DFT results

Q: What does G0W0 from r²SCAN (with r²SCAN's spin-orbit coupling added) give for Sb2TeSe2 [P-3m1]?
A: The calculated min. direct gap (G0W0, incl. SOC) is 0.70 eV and the calculated difference between the direct and fundamental band gaps (G0W0+SOC) is 0.00 eV.

Q: What does Boltzmann equation in PET-MAD, on a structure that the potential relaxed and DFT didn't give for CaHgO₂ (calcium mercury oxide) [R3̄m, rhombohedral] (temperature: 300)?
A: The ratio of coherences' conductivity κ_C to total lattice thermal conductivity at room temperature (Boltzmann equation, machine-learned force field) is 1.20 %, the proportion of heat-carrying phonon scattering due to 4-phonon interactions at room temperature (Peierls-Boltzmann equation, machine-learning force field) is 6.4 %, the phonon MFP at 50% of cumulative κ_L at room temperature from the Boltzmann transport equation with an MLIP is 38.1 nm, the BTE-calculated a-axis lattice thermal conductivity κ_L at room temperature using a machine learning potential (MLP) is 12.18 W m-1 K-1, the lattice thermal conductivity κ_b at room temperature from BTE calculations with an ML potential is 12.18 W m-1 K-1 and the phonon thermal conductivity along the c axis at room temperature from the BTE with an ML potential is 16.76 W m-1 K-1.

Q: What does HSE06, with r²SCAN's spin-orbit correction give for CdGaAsS [Pmn2₁, orthorhombic] (wavelength: 530, thickness: 600, diameter: 10, bias: 0.5, gap: HSE06, bands: semilocal)?
A: The calculated photodiode band gap is 1.47 eV.

Q: What does r²SCAN give for the (102) face of Zn₂AuAlTe₄ (zinc gold aluminum telluride) [I4̄2m, tetragonal]?
A: The ionization potential is 5.3 eV.

Task: estimate the HSE result for CdZn(CN₂)₂ [I4̄2d, tetragonal].
Answer: calculated band gap E_g 3.7 eV

Q: What does a learned potential, harmonic, on a structure that the potential relaxed and DFT didn't give for Ba4Au3Ge20 [Pm-3n] (element: Ba)?
A: The minimum optical mode frequency at Γ from a machine-learning force field (MLFF, imaginary modes negative) is 36 cm-1, the MLIP highest zone-center phonon frequency without the non-analytical correction is 252 cm-1, the lowest phonon frequency at cell-doubling wavevectors from a machine-learning potential (negative if imaginary) is 31 cm-1, the most negative phonon frequency (MLIP, 0 if no imaginary modes) is 0 cm-1, the highest phonon wavenumber calculated with a machine-learning force field is 252 cm-1 and the average vibrational frequency calculated with a machine-learned force field is 146 cm-1.

Q: What does r²SCAN+rVV10 give for the LiIn₄P₃TeS (112̄0) surface [R3m, rhombohedral]?
A: The surface energy per unit area is 0.7 J m-2.

Q: What does r²SCAN give for the Cu₃Sn₂Si₃P₆ (211) surface [I4̄3m, cubic] (remark: may be polar)?
A: The surface energy per unit area is 0.9 J m-2.

Task: estimate the GGA-PBEsol result for TaPd4 [I4/m].
Answer: calculated band gap E_g 0.0 eV

Q: What does Boltzmann equation in PET-MAD, on a structure that the potential relaxed and DFT didn't give for ZnBeSe₂ (zinc beryllium selenide) [P4̄m2, tetragonal] (temperature: 300, grain: 20)?
A: The average phonon thermal conductivity at room temperature from Boltzmann transport with an ML potential is 25.02 W m-1 K-1, the κ_ph at room temperature along the most thermally conductive direction, from the BTE using a machine learning potential (MLP) is 27.67 W m-1 K-1, the lowest directional lattice thermal conductivity at room temperature from the Boltzmann transport equation with a machine-learning interatomic potential is 19.72 W m-1 K-1, the ratio of maximum to minimum directional lattice thermal conductivity at room temperature from the Boltzmann transport equation with a machine learning interatomic potential is 1.40, the average isotopically pure lattice thermal conductivity at room temperature (BTE, machine-learning potential) is 27.81 W m-1 K-1 and the MLIP-BTE average phonon linewidth normalized by frequency at room temperature is 0.50 %.

Task: estimate the MPB, on r²SCAN with the gap of HSE06 result for zinc-blende BSb.
Answer: minimum waveguide pitch (two guides, λ = 1550 nm) 1160 nm

Q: What does r²SCAN give for ScTiH₆ (scandium titanium hydride) [R3̄m, rhombohedral]?
A: The calculated band gap E_g is 0.0 eV.

Q: What does r²SCAN give for the (112̄0) face of K₄Zn₇Sn₆Sb₁₀ (potassium zinc tin antimonide) [R3m, rhombohedral] (alternative termination) (remark: may be polar)?
A: The surface energy per unit area is 0.5 J m-2.

Task: estimate the r²SCAN result for LiAl₅S₈ (lithium aluminum sulfide) [Pmma, orthorhombic].
Answer: total magnetic moment per atom 0.0 μ_B/atom

Task: estimate the r²SCAN result for the (101) surface of YSbSe3 [Pnma].
Answer: surface energy per unit area 0.3 J m-2

Q: What does r²SCAN+DMFT at 600 K with a fixed double counting, paramagnetic, with an assumed rate for phonons give for LuCoGe (lutetium cobalt germanide) [P6̄2m, hexagonal] (double counting: fixed, bands: r2scan, kelvin: 600) (remark: with mostly assumed scattering)?
A: The electrical resistivity at 600 K from dynamical mean-field theory is 90 uOhm cm.

Task: estimate the anisotropic Eliashberg theory in r²SCAN result for PSe₂ [P3̄m1, trigonal] (spin-orbit: if heavy).
Answer: anisotropic Migdal–Eliashberg critical temperature T_c (r²SCAN, SOC-corrected where applicable) 3.1 K

Task: estimate the r²SCAN result for LiAlC (lithium aluminum carbide) [F4̄3m, cubic] (temperature: 300, carriers: electrons, doping: 19).
Answer: best-to-worst-axis S²σ ratio at room temperature from AMSET, at the electron concentration that maximizes the best-axis S²σ 1.0, peak n-type ZT at room temperature with an assumed lattice thermal conductivity 0.63, electron deformation potential 2.8 eV, ion-clamped dielectric constant passed to AMSET 6.7 and static relative permittivity supplied to AMSET 11.9

Q: What does Boltzmann equation in r²SCAN give for CsRbAl₆Ge₂Sb₄ [C2/c, monoclinic]?
A: The coherence fraction κ_C/(κ_P + κ_C) at room temperature from r2SCAN BTE calculations is 19.49 % and the mean relative spectral width of the phonon modes at room temperature from Boltzmann transport theory at the r²SCAN level is 1.37 %.

Task: estimate the r²SCAN result for the (107) surface of Pd5Cd2In2 [I4/mmm].
Answer: work function Φ 4.4 eV

Q: What does r²SCAN give for ScSeS [P1̄, triclinic]?
A: The calculated band gap E_g is 1.3 eV.

Task: estimate the r²SCAN+rVV10 result for Ag2MgAl2Se5 [P21] (temperature: 300).
Answer: κ_L,c(300 K) from DFT (r2SCAN) + phonon BTE 0.38 W m-1 K-1

Q: What does r²SCAN+U give for CaLaFeO₄ (calcium lanthanum iron oxide) [Cmc2₁, orthorhombic]?
A: The crystal density is 5.40 g/cm3 and the energy relative to competing phases is 59 meV atom⁻¹.

Task: estimate the r²SCANh result for InAl₂As₃ (indium aluminum arsenide) [P4̄m2, tetragonal].
Answer: cell volume per atom 24 Å³ per atom

Q: What does HSE give for La₂Pt₂O₇ (lanthanum platinum oxide) [Fd3̄m, cubic]?
A: The heat of formation is -2.0 eV per atom.

Task: estimate the r²SCAN result for the BaSrMgIrO₆ (111) surface [F4̄3m, cubic].
Answer: surface energy per unit area 1.3 J m-2

Task: estimate the r²SCAN result for the Zr-Pb compound Zr₅Pb₃ [P6₃/mcm, hexagonal].
Answer: bulk modulus B_0 104 GPa

Q: What does Boltzmann equation in r²SCAN give for Gd₂TiO₅ (gadolinium titanium oxide) [Pnma, orthorhombic] (remark: without scattering by spins)?
A: The ratio of maximum to minimum directional lattice thermal conductivity at room temperature from the Boltzmann transport equation with the r2SCAN functional is 1.78, the lowest directional κ_L at room temperature (r2SCAN, phonon BTE) is 5.25 W m-1 K-1 and the average lattice thermal conductivity at room temperature (r2SCAN) is 6.7 W m-1 K-1.

Task: estimate the r²SCAN+rVV10 result for InSb₂P₃S₁₂ [I4̄, tetragonal].
Answer: cell volume per atom 25 Å³ per atom

Q: What does r²SCAN give for Fe₂TiSi (iron titanium silicide) [Fm3̄m, cubic]?
A: The shear elastic modulus is 171 GPa and the Young modulus is 419 GPa.

Task: estimate the r²SCAN+rVV10 result for Tl₂SeO₃ [P3̄m1, trigonal].
Answer: heat of formation -0.9 eV per atom

Task: estimate the r²SCAN result for AgThPa2N5 [R3m].
Answer: cell volume per atom 16 Å³ per atom